First-principles data

[r2SCAN ΔSCF on r2SCAN+rVV10 geometries] H-terminated Si(111) (one H per top-layer Si atom), surface Si atom (bonded to 2 Si, and to 2 O of the adsorbate; 0.5 Å above the adsorbate-free surface's top heavy atom) beside intact adsorbed RuO4, surface coverage 0.87 nm⁻² (remark: its lab check passed, but had no case like this; at best metastable, as a reacted form is lower; a bond of the surface opens): binding energy Eb of the silicon 2p3/2 level with respect to the vacuum level of the surface without adsorbates (calibrated to one measured line) = 105.32 eV, Si 2p3/2 binding energy shift relative to the substrate peak = 1.33 eV, initial-state term of ΔEB(Si 2p3/2) relative to the substrate line = 0.82 eV, final-state component of the Si 2p3/2 CLS (referenced to the substrate line) = 0.51 eV
[r2SCAN ΔSCF on r2SCAN+rVV10 geometries] clean (010)-oriented NiSi surface (Pnma convention, b shorter than a and c), surface Si atom (bonded to 4 Ni and Si, and to Al of the adsorbate; 0.1 Å above the adsorbate-free surface's top heavy atom) beside reacted AlMe2Cl (split into CH3AlCl (on Ni and Si) and CH3 (on Si)), surface coverage 0.89 nm⁻² (remark: its lab check passed, but had no case like this; the thin slab distorts; the surface is metastable, as it has a lower form; other products may be lower): Fermi-referenced Si 2p3/2 XPS binding energy calibrated to a single measured peak = 98.82 eV, Si 2p3/2 binding energy shift relative to the substrate peak = -0.75 eV, initial-state term of ΔEB(Si 2p3/2) relative to the substrate line = -0.61 eV, final-state component of the Si 2p3/2 CLS (referenced to the substrate line) = -0.14 eV
[r2SCAN ΔSCF on r2SCAN+rVV10 geometries] amorphous SiO2 with 4.1 Si-CH3 groups/nm², surface Si atom (bonded to 2 O and C, and to O of the adsorbate; 1.8 Å below the adsorbate-free surface's top heavy atom) beside reacted benzaldehyde (turned into C8H9O (with CH3 from the slab, on Si)), surface coverage 0.69 nm⁻² (remark: its lab check passed, but had no case like this; one small patch, and a learned potential made the glass; other products may be lower): binding energy Eb of the silicon 2p3/2 level with respect to the vacuum level of the surface without adsorbates (calibrated to one measured line) = 107.00 eV, Si 2p3/2 binding energy shift relative to the substrate peak = -1.09 eV, initial-state term of ΔEB(Si 2p3/2) relative to the substrate line = -0.92 eV, final-state component of the Si 2p3/2 CLS (referenced to the substrate line) = -0.17 eV
[PBEsol ΔSCF on r2SCAN+rVV10 geometries] adsorbate-free (111) surface of CoSi2 with Si/Co/Si as its top three atomic layers, surface Si atom (bonded to 3 Co and 2 Si, and to C of the adsorbate; level with the adsorbate-free surface's top heavy atom) beside intact adsorbed hexafluoroacetylacetone (enol), surface coverage 0.91 nm⁻² (remark: its lab check passed, but had no case like this): Fermi-referenced Si 2p3/2 XPS binding energy calibrated to a single measured peak = 99.48 eV, Si 2p3/2 binding energy shift relative to the substrate peak = -0.10 eV